Calculated properties

BeHg4Te5 (space group Cm), (010) surface, 6.7 Å film / DFT-PBEsol / E_vac − E_CBM: 4.04 eV
FeGaV2 (space group Ama2, No. 40) / DFT (r2SCAN) / DOS near EF (about ±0.2 eV): 0.609 states/eV per atom / GH: 107.0 GPa / VRH-averaged elastic modulus E: 274.2 GPa / ν (Hill average): 0.281 / longitudinal acoustic velocity (polycrystalline average): 6.780 km/s / polycrystalline shear wave velocity: 3.740 km/s
Al6Cu3Ni2Pt (space group P4mm, No. 99), substitutional Pd impurity at the Ni site (site 1 of 2), sublattice concentration 1/8 / r²SCAN+rVV10 / DOS near EF (about ±0.4 eV): 0.243 states/eV per atom
L10 HgPt(110) slab, 4.2 Å slab / MACE-MPA-0 (machine-learned potential) / surface energy γ: 0.70 J/m²
BaLaNiO6Ru(100) slab (space group I-4, No. 82), 5.5 Å slab / hybrid DFT (HSE06) (remark: doubtful: the run may have ended in a false, metastable or unconverged electronic or spin state) / surface energy γ: 1.13 J/m²
Al2Ir3Mn(10-10) slab (space group P-3m1, No. 164), 14.7 Å slab / hybrid DFT (HSE06) / E_vac − EF: 4.66 eV
MoRuVW(110) slab (space group F-43m, No. 216), 10.8 Å slab / DFT (r2SCAN) / mean NN distance: 2.583 Å / vertical distance between the film's topmost and bottommost nuclei: 8.646 Å / shortest interatomic distance d_min: 2.502 Å
ScPd6Pb2 (space group P-62m) / DFT (r2SCAN) / DOS near EF (about ±0.4 eV): 0.306 states/eV per atom / GH: 32.84 GPa / VRH-averaged elastic modulus E: 90.26 GPa / elastic constant C11: 184.5 GPa / elastic constant C12: 109.2 GPa / elastic constant C13: 95.01 GPa
monoclinic tungsten diphosphide, substitutional Cl impurity at the P site (8-fold site), 4.17% Cl doping / DFT (r2SCAN) / DOS near EF (about ±0.4 eV): 0.297 states/eV per atom
LaTl5S4 (space group C2/m), (100) surface, 16.6 Å film / DFT (r2SCAN) / E_vac − E_CBM: 3.55 eV
AgTlI2 (space group I4/mcm), (100) surface, 8.2 Å film / hybrid DFT (HSE06) / calculated Eg^dir: 2.534 eV
Heusler FeCo2Ge (space group Fm-3m), Pt substituting for Co, 1 in 16 / BLYP / DOS near EF (about ±0.4 eV): 1.201 states/eV per atom / net spin magnetisation per cell: 42.7 μB / highest spin magnetic moment among all atomic sites: 2.764 μB
CoGeMn(10-10) slab (space group P6_3/mmc, No. 194), 3.5 Å slab / PBEsol+SOC / magnetic moment: 1.35 μ_B/atom
Cd2EuSb2(0001) slab (space group P-3m1, No. 164), 14.9 Å slab / PBEsol+SOC / highest spin magnetic moment among all atomic sites: 6.572 μB / largest single-atom μ_orb (magnitude): 0.225 μB
N7Ti6Zr (space group I4/mmm, No. 139) / DFT-PBEsol / DOS near EF (about ±0.4 eV): 0.408 states/eV per atom / GH: 193.1 GPa / VRH-averaged elastic modulus E: 473.3 GPa / elastic constant C11: 535.5 GPa / elastic constant C12: 207.5 GPa / elastic constant C13: 120.7 GPa
In2Ir2Sr(100) slab (space group P4/nmm, No. 129), 4.5 Å slab / DFT-PBEsol / surface energy γ: 0.80 J/m²